Calculated properties

amorphous SiO2 with 4.1 OH per nm², reaction (O)2BCl* + H2O → (O)2B(OH)* + HCl (co-reactant's ligand exchange; following O-H* + BCl3 → O-BCl2* + HCl and then O-H* + O-BCl2* → (O)2BCl* + HCl; the grafted B is bonded to two O of the surface), 1.45 nm² cell; transition-state theory on HSE06-D3(BJ)//r²SCAN+rVV10 (remark: r2SCAN+rVV10 missed its lab check on barriers; one patch of a glass that a learned potential made); lg(r/s⁻¹) per vacant site for reaction from the gas phase at 100 °C and 1 Torr -0.4; lg(r/s⁻¹) per vacant site for reaction from the gas phase at 200 °C and 1 Torr -0.2; lg(r/s⁻¹) per vacant site for reaction from the gas phase at 300 °C and 1 Torr -0.1; lg(r/s⁻¹) per vacant site for reaction from the gas phase at 400 °C and 1 Torr 0.0; log10 of the rate constant (s⁻¹) for reaction from the adsorbed state at 100 °C 7.3; log10 of the rate constant (s⁻¹) for reaction from the adsorbed state at 200 °C 8.4